the aqueous cleavage of the Zn-O bond of Zn(OH)(H2O)2-OZn(OH)(H2O)2 (a cluster model of an oxide of In, Ga, Zn or Sn, such as IGZO or ITO) by H3PO4, 3 further explicit waters, etchant at 1 mol/L, a path on which the metal first binds the new group by r2SCAN-D4/SMD//B3LYP-D4 (remark: this method missed its lab check; includes the metal's uptake of water; the metal may hold too few waters; forms with a further bridge, which can be much lower, were left out) -> Gibbs energy of the reactant complex relative to the separated reactants (25 °C) -76.1 kJ/mol
F⁻ attack on a MoO2(OH)-OMoO2OH cluster representing MoO3 with Mo–O bond rupture in aqueous medium, with 4 extra explicit water molecules and 1 M etchant, route where the new group first attaches to the metal by LC-ωPBE-D3(BJ)/SMD//B3LYP-D4 (remark: this method missed its lab check; includes the metal's uptake of water; the metal may hold too few waters; forms with a further bridge, which can be much lower, were left out) -> Gibbs energy of the reactant complex relative to the separated reactants (25 °C) -25.2 kJ/mol, Gibbs energy of the first transition state relative to the separated reactants (Mo-F forms and H transfer, 25 °C) -16.9 kJ/mol, Gibbs energy of the intermediate relative to the separated reactants (with the bond whole and a new group other than water on the metal, 25 °C) -48.9 kJ/mol, Gibbs energy of the second transition state relative to the separated reactants (Mo-O breaks and H transfer, 25 °C) -8.9 kJ/mol, Gibbs energy of the product complex relative to the separated reactants (25 °C) -30.3 kJ/mol
Mo–N bond cleavage in MoO2(OH)-NHMoO2OH (a cluster model of an oxidized molybdenum nitride surface) by HF in aqueous solution, with 3 extra explicit water molecules and 1 M etchant, route where the new group first attaches to the metal by ωB97M-V/C-PCM//B3LYP-D4 (remark: this method missed its lab check; includes the metal's uptake of water; the metal may hold too few waters; forms with a further bridge, which can be much lower, were left out) -> Gibbs energy of the reactant complex relative to the separated reactants (25 °C) -16.0 kJ/mol, Gibbs energy of the first transition state relative to the separated reactants (Mo-F forms and H transfer, 25 °C) -5.8 kJ/mol, Gibbs energy of the intermediate relative to the separated reactants (with the bond whole and a new group other than water on the metal, 25 °C) -50.5 kJ/mol, Gibbs energy of the second transition state relative to the separated reactants (Mo-N breaks, 25 °C) -32.0 kJ/mol, Gibbs energy of the product complex relative to the separated reactants (25 °C) -107.8 kJ/mol
aqueous Si(OSiH3)(OH)2-OSiH3 + HF2⁻ reaction (Si–O cleavage, SiO2 cluster model), 4 extra explicit H2O, [etchant] = 1 M, associative pathway by LC-ωPBE-D3(BJ)/SMD//B3LYP-D4 (remark: this method missed its lab check) -> Gibbs energy of the reactant complex relative to the separated reactants (25 °C) 13.9 kJ/mol, Gibbs energy of the first transition state relative to the separated reactants (Si-F forms and H transfer, 25 °C) 51.9 kJ/mol, Gibbs energy of the first intermediate relative to the separated reactants (adduct, 25 °C) 35.5 kJ/mol, Gibbs energy of the second transition state relative to the separated reactants (H transfer, 25 °C) 41.3 kJ/mol, Gibbs energy of the second intermediate relative to the separated reactants (adduct, 25 °C) 39.0 kJ/mol, Gibbs energy of the third transition state relative to the separated reactants (Si-O breaks, 25 °C) 43.3 kJ/mol
aqueous cleavage of the Si-C bond of Si(OH)3-CH2SiH3 (a cluster model of SiC or SiCO) by HF with H3O⁺, 3 further explicit H2O molecules, [etchant] 1 M, preassociated, dissociative path by r2SCAN-D4/SMD//B3LYP-D4 (remark: this method missed its lab check) -> Gibbs energy of the reactant complex relative to the separated reactants (25 °C) 16.8 kJ/mol
aqueous cleavage of the Si-O bond of Si(OSiH3)2(O⁻)-OSiH3 (a cluster model of SiO2 in an alkali) by H3PO4, 3 extra explicit H2O, [etchant] = 1 M, associative pathway by LC-ωPBE-D3(BJ)/SMD//B3LYP-D4 (remark: this method missed its lab check) -> Gibbs energy of the reactant complex relative to the separated reactants (25 °C) -48.8 kJ/mol, Gibbs energy of the first transition state relative to the separated reactants (Si-O forms, 25 °C) -11.0 kJ/mol, Gibbs energy of the intermediate relative to the separated reactants (adduct, 25 °C) -26.0 kJ/mol, Gibbs energy of the second transition state relative to the separated reactants (Si-O breaks and H transfer, 25 °C) 6.9 kJ/mol, Gibbs energy of the product complex relative to the separated reactants (25 °C) -46.7 kJ/mol
reaction of OH⁻(aq) with the low-k SiOCH model cluster Si(OH)3-CH3 that cleaves the Si–C bond, 4 extra explicit H2O, [etchant] = 1 M, associative pathway by PBE0-D3(BJ)/SMD//B3LYP-D4 (remark: this method missed its lab check) -> Gibbs energy of the reactant complex relative to the separated reactants (25 °C) -10.0 kJ/mol, Gibbs energy of the first transition state relative to the separated reactants (Si-O forms, 25 °C) 55.4 kJ/mol, Gibbs energy of the intermediate relative to the separated reactants (adduct, 25 °C) 39.5 kJ/mol, Gibbs energy of the second transition state relative to the separated reactants (Si-C breaks and H transfer, 25 °C) 127.8 kJ/mol, Gibbs energy of the product complex relative to the separated reactants (25 °C) -95.6 kJ/mol
aqueous cleavage of the Si-O bond of Si(CH3)(OH)2-OH (a cluster model of a low-k organosilicate) by OH⁻, 3 extra explicit H2O, [etchant] = 1 M, associative pathway by LC-ωPBE-D3(BJ)/SMD//B3LYP-D4 (remark: this method missed its lab check) -> Gibbs energy of the reactant complex relative to the separated reactants (25 °C) 8.5 kJ/mol, Gibbs energy of the first transition state relative to the separated reactants (Si-O forms, 25 °C) 56.0 kJ/mol, Gibbs energy of the intermediate relative to the separated reactants (adduct, 25 °C) 44.4 kJ/mol, Gibbs energy of the second transition state relative to the separated reactants (Si-O breaks, 25 °C) 57.7 kJ/mol, Gibbs energy of the product complex relative to the separated reactants (25 °C) 8.2 kJ/mol
the aqueous oxidation of the Si-Ge bond of SiH(GeH3)(OH)-GeH3 (a cluster model of SiGe) by peracetic acid with HF, 3 further explicit waters, etchant at 1 mol/L, its parts already together, multistep oxidation by r2SCAN-D4/SMD//B3LYP-D4 (remark: this method missed its lab check) -> Gibbs energy of the reactant complex relative to the separated reactants (25 °C) 15.8 kJ/mol, Gibbs energy of the first transition state relative to the separated reactants (Si-O forms and H transfer, 25 °C) 60.6 kJ/mol, Gibbs energy of the intermediate relative to the separated reactants (adduct, 25 °C) 51.1 kJ/mol, Gibbs energy of the second transition state relative to the separated reactants (Ge-O forms, Si-Ge breaks, O-O breaks and 2 H transfers, 25 °C) 41.1 kJ/mol, Gibbs energy of the product complex relative to the separated reactants (25 °C) -430.6 kJ/mol
the aqueous cleavage of the Si-Ge bond of Si(OH)2-Ge on an edge of a ten-atom cage cut from silicon and capped with H, as on a (100) face, with Si elsewhere (a cluster model of SiGe) by OH⁻, 3 further explicit waters, etchant at 1 mol/L, associative path by ωB97M-V/SMD//B3LYP-D4 (remark: this method missed its lab check) -> Gibbs energy of the reactant complex relative to the separated reactants (25 °C) -25.1 kJ/mol, Gibbs energy of the first transition state relative to the separated reactants (Si-O forms, 25 °C) 35.2 kJ/mol, Gibbs energy of the first intermediate relative to the separated reactants (adduct, 25 °C) -11.2 kJ/mol, Gibbs energy of the second intermediate relative to the separated reactants (with the bond broken and a new group on the center, 25 °C) -60.1 kJ/mol, Gibbs energy of the third transition state relative to the separated reactants (H transfer, 25 °C) -29.8 kJ/mol, Gibbs energy of the product complex relative to the separated reactants (25 °C) -95.5 kJ/mol
the aqueous oxidation of the Ge-H bond of Ge(SiH3)2(OH)-H (a cluster model of SiGe) by H2O2, 3 further explicit waters, etchant at 1 mol/L, multistep oxidation by ωB97M-V/C-PCM//B3LYP-D4 (remark: this method missed its lab check) -> Gibbs energy of the reactant complex relative to the separated reactants (25 °C) 18.8 kJ/mol, Gibbs energy of the first transition state relative to the separated reactants (Ge-O forms and 3 H transfers, 25 °C) 110.6 kJ/mol, Gibbs energy of the intermediate relative to the separated reactants (adduct, 25 °C) 98.2 kJ/mol, Gibbs energy of the product complex relative to the separated reactants (25 °C) -363.8 kJ/mol
the aqueous cleavage of the Si-Si bond of SiH2(SiH3)-SiH3 (a cluster model of silicon) by HF2⁻, 4 further explicit waters, etchant at 1 mol/L, associative path by r2SCAN-D4/SMD//B3LYP-D4 (remark: this method missed its lab check) -> Gibbs energy of the reactant complex relative to the separated reactants (25 °C) 29.8 kJ/mol, Gibbs energy of the first transition state relative to the separated reactants (Si-F forms and 2 H transfers, 25 °C) 60.3 kJ/mol, Gibbs energy of the intermediate relative to the separated reactants (adduct, 25 °C) 57.7 kJ/mol, Gibbs energy of the second transition state relative to the separated reactants (Si-Si breaks and 2 H transfers, 25 °C) 101.1 kJ/mol, Gibbs energy of the product complex relative to the separated reactants (25 °C) -44.8 kJ/mol
aqueous cleavage of the Si-N bond of SiCl(OH)2-NHSiH3 (a cluster model of nitride with leftover Cl) by HF with H3PO4, 3 extra explicit H2O, [preassociated etchant] = 1 M, associative mechanism by PBE0-D3(BJ)/SMD//B3LYP-D4 (remark: this method missed its lab check) -> Gibbs energy of the reactant complex relative to the separated reactants (25 °C) 8.7 kJ/mol, Gibbs energy of the first intermediate relative to the separated reactants (adduct, 25 °C) 43.5 kJ/mol, Gibbs energy of the second intermediate relative to the separated reactants (adduct, 25 °C) 14.3 kJ/mol, Gibbs energy of the third transition state relative to the separated reactants (Si-F forms and 2 H transfers, 25 °C) 50.5 kJ/mol, Gibbs energy of the third intermediate relative to the separated reactants (adduct, 25 °C) -11.4 kJ/mol, Gibbs energy of the fourth transition state relative to the separated reactants (Si-O breaks, 25 °C) 32.9 kJ/mol
breaking of the Si-Ge bond in a cluster model of SiGe, SiF3-Ge(GeH3)3, on reaction with HF in the aqueous phase, 3 extra explicit H2O, [etchant] = 1 M, associative pathway by r2SCAN-D4/SMD//B3LYP-D4 (remark: this method missed its lab check) -> Gibbs energy of the reactant complex relative to the separated reactants (25 °C) 31.5 kJ/mol, Gibbs energy of the first intermediate relative to the separated reactants (adduct, 25 °C) 5.9 kJ/mol, Gibbs energy of the second transition state relative to the separated reactants (Si-Ge breaks, 25 °C) 63.8 kJ/mol, Gibbs energy of the second intermediate relative to the separated reactants (with the bond broken and a new group on the center, 25 °C) 55.0 kJ/mol, Gibbs energy of the third transition state relative to the separated reactants (Si-O forms and H transfer, 25 °C) 52.1 kJ/mol, Gibbs energy of the product complex relative to the separated reactants (25 °C) -71.0 kJ/mol
NH3-mediated hydrolytic cleavage of the Si–H bond of SiF3-H in water, 3 extra explicit H2O, [etchant] = 1 M, associative pathway by ωB97M-V/C-PCM//B3LYP-D4 (remark: this method missed its lab check) -> Gibbs energy of the reactant complex relative to the separated reactants (25 °C) 39.0 kJ/mol, Gibbs energy of the first intermediate relative to the separated reactants (adduct, 25 °C) -34.8 kJ/mol, Gibbs energy of the second transition state relative to the separated reactants (Si-O forms, 25 °C) -0.4 kJ/mol, Gibbs energy of the second intermediate relative to the separated reactants (adduct, 25 °C) -5.5 kJ/mol, Gibbs energy of the third transition state relative to the separated reactants (Si-H breaks and 3 H transfers, 25 °C) 59.5 kJ/mol, Gibbs energy of the product complex relative to the separated reactants (25 °C) -127.0 kJ/mol
water-induced Si–Ge bond scission in aqueous Si(GeH3)(OH)F-GeH3 (a molecular model of SiGe), associative route in pure H₂O, 3 explicit waters in addition to the reactants by r2SCAN-D4/SMD//B3LYP-D4 (remark: this method missed its lab check) -> Gibbs energy of the reactant complex relative to the separated reactants (25 °C) 6.6 kJ/mol, Gibbs energy of the first transition state relative to the separated reactants (Si-O forms and 2 H transfers, 25 °C) 46.5 kJ/mol, Gibbs energy of the first intermediate relative to the separated reactants (adduct, 25 °C) 50.1 kJ/mol, Gibbs energy of the second transition state relative to the separated reactants (Si-Ge breaks, 25 °C) 59.6 kJ/mol, Gibbs energy of the second intermediate relative to the separated reactants (with the bond broken and a new group on the center, 25 °C) 32.9 kJ/mol, Gibbs energy of the third transition state relative to the separated reactants (2 H transfers, 25 °C) 29.8 kJ/mol
aqueous etch step in which F⁻ breaks the Si-O bond of Si(OH)3-OH, no additional explicit waters, 1 M etchant, associative pathway by ωB97M-V/C-PCM//B3LYP-D4 (remark: this method missed its lab check; with so few waters the separated reactants lie too high, so the etchant seems too reactive) -> Gibbs energy of the reactant complex relative to the separated reactants (25 °C) -37.2 kJ/mol, Gibbs energy of the first transition state relative to the separated reactants (Si-F forms, 25 °C) -22.0 kJ/mol, Gibbs energy of the intermediate relative to the separated reactants (adduct, 25 °C) -39.5 kJ/mol, Gibbs energy of the second transition state relative to the separated reactants (Si-O breaks and H transfer, 25 °C) 20.7 kJ/mol, Gibbs energy of the product complex relative to the separated reactants (25 °C) -30.2 kJ/mol
breaking of the W-O bond in a cluster model of WO3, WO2(OH)-OWO2OH, on reaction with H3PO4 in the aqueous phase, with 4 extra explicit water molecules and 1 M etchant, route where the new group first attaches to the metal by ωB97M-V/C-PCM//B3LYP-D4 (remark: this method missed its lab check; includes the metal's uptake of water; the metal may hold too few waters; forms with a further bridge, which can be much lower, were left out) -> Gibbs energy of the reactant complex relative to the separated reactants (25 °C) -99.3 kJ/mol, Gibbs energy of the first intermediate relative to the separated reactants (with the bond whole and a new group other than water on the metal, 25 °C) -39.5 kJ/mol, Gibbs energy of the second transition state relative to the separated reactants (H transfer, 25 °C) -14.3 kJ/mol, Gibbs energy of the second intermediate relative to the separated reactants (with the bond whole and a new group other than water on the metal, 25 °C) -81.6 kJ/mol, Gibbs energy of the third transition state relative to the separated reactants (H transfer, 25 °C) -32.7 kJ/mol, Gibbs energy of the third intermediate relative to the separated reactants (with the bond whole and a new group other than water on the metal, 25 °C) -72.9 kJ/mol
aqueous reaction in which the HO2⁻ anion oxidizes the silicon–germanium bond of the SiGe model cluster SiH2(GeH3)-GeH3, 6 additional explicit water molecules, 1 M etchant, stepwise oxidation by LC-ωPBE-D3(BJ)/SMD//B3LYP-D4 (remark: this method missed its lab check) -> Gibbs energy of the reactant complex relative to the separated reactants (25 °C) 21.5 kJ/mol, Gibbs energy of the first transition state relative to the separated reactants (Si-O forms, 25 °C) 49.3 kJ/mol, Gibbs energy of the intermediate relative to the separated reactants (adduct, 25 °C) 37.9 kJ/mol, Gibbs energy of the second transition state relative to the separated reactants (Ge-O forms, Si-Ge breaks, O-O breaks and H transfer, 25 °C) 87.3 kJ/mol, Gibbs energy of the product complex relative to the separated reactants (25 °C) -403.1 kJ/mol
H3PO4-mediated Si–N bond breaking with H3O⁺ participation in the SiH(OH)2-NHSiH3 cluster model of SiN_x in aqueous media, 3 extra explicit H2O, [preassociated etchant] = 1 M, associative mechanism by PBE0-D3(BJ)/SMD//B3LYP-D4 (remark: this method missed its lab check) -> Gibbs energy of the reactant complex relative to the separated reactants (25 °C) 12.8 kJ/mol, Gibbs energy of the first transition state relative to the separated reactants (Si-O forms and H transfer, 25 °C) 18.7 kJ/mol, Gibbs energy of the intermediate relative to the separated reactants (adduct, 25 °C) 1.2 kJ/mol, Gibbs energy of the second transition state relative to the separated reactants (Si-N breaks, 25 °C) 10.1 kJ/mol, Gibbs energy of the product complex relative to the separated reactants (25 °C) -51.8 kJ/mol
peroxyacetic acid/HF oxidation of the Si-Si bond in the silicon cluster model Si(SiH3)3-SiH3, in water, extra explicit H2O: 3, etchant: 1 M and preassociated, oxidation: multistep by r2SCAN-D4/SMD//B3LYP-D4 (remark: this method missed its lab check) -> Gibbs energy of the reactant complex relative to the separated reactants (25 °C) 27.2 kJ/mol, Gibbs energy of the first transition state relative to the separated reactants (Si-O forms and H transfer, 25 °C) 97.3 kJ/mol, Gibbs energy of the intermediate relative to the separated reactants (with the bond whole, 25 °C) 90.0 kJ/mol, Gibbs energy of the second transition state relative to the separated reactants (Si-O forms, Si-Si breaks, O-O breaks and H transfer, 25 °C) 82.2 kJ/mol, Gibbs energy of the product complex relative to the separated reactants (25 °C) -427.3 kJ/mol
HO2⁻ oxidation of the Si–C bond of the low-k organosilicate model cluster Si(OSiH3)(OH)2–CH3 in water, 3 additional explicit water molecules, 1 M etchant, stepwise oxidation by r2SCAN-D4/SMD//B3LYP-D4 (remark: this method missed its lab check) -> Gibbs energy of the reactant complex relative to the separated reactants (25 °C) -17.6 kJ/mol, Gibbs energy of the first transition state relative to the separated reactants (Si-O forms, 25 °C) 32.4 kJ/mol, Gibbs energy of the intermediate relative to the separated reactants (adduct, 25 °C) 10.8 kJ/mol, Gibbs energy of the second transition state relative to the separated reactants (C-O forms, Si-C breaks, O-O breaks and H transfer, 25 °C) 59.9 kJ/mol, Gibbs energy of the product complex relative to the separated reactants (25 °C) -335.9 kJ/mol
H3PO4-assisted hydrolysis of the Si–Si bond in the silicon cluster model SiH2(OH)-SiH3 in aqueous solution, adduct-free direct pathway, 1 M etchant, 3 added explicit waters by LC-ωPBE-D3(BJ)/SMD//B3LYP-D4 (remark: this method missed its lab check) -> Gibbs energy of the reactant complex relative to the separated reactants (25 °C) 15.9 kJ/mol, Gibbs energy of the transition state relative to the separated reactants (Si-O forms, Si-Si breaks and 3 H transfers, 25 °C) 129.0 kJ/mol, Gibbs energy of the product complex relative to the separated reactants (25 °C) -71.3 kJ/mol
cleavage of the Si–N bond of the silicon nitride cluster model Si(NH2)2(OH)-NHSiH3 by H3PO4 in aqueous solution, no additional explicit waters, 1 M etchant, associative pathway by ωB97M-V/SMD//B3LYP-D4 (remark: this method missed its lab check) -> Gibbs energy of the reactant complex relative to the separated reactants (25 °C) -23.3 kJ/mol, Gibbs energy of the first transition state relative to the separated reactants (Si-O forms and H transfer, 25 °C) -6.1 kJ/mol, Gibbs energy of the first intermediate relative to the separated reactants (adduct, 25 °C) -73.7 kJ/mol, Gibbs energy of the second intermediate relative to the separated reactants (adduct, 25 °C) -45.2 kJ/mol, Gibbs energy of the third transition state relative to the separated reactants (H transfer, 25 °C) -33.2 kJ/mol, Gibbs energy of the third intermediate relative to the separated reactants (adduct, 25 °C) -55.6 kJ/mol